{"formula": "alpha-Al₂O₃", "sg": "R3̄c", "case": "Ru interstitial (Ruᵢ)", "xc": "HSE06", "remark": "further charges may be stable", "(+/0) CTL above the VBM [eV]": 6.29, "(+/0) CTL below the CBM [eV]": 1.81, "(0/2-) CTL above the VBM [eV]": 6.56, "(0/2-) CTL below the CBM [eV]": 1.54, "(2-/4-) CTL above the VBM [eV]": 8.02, "(2-/4-) CTL below the CBM [eV]": 0.07}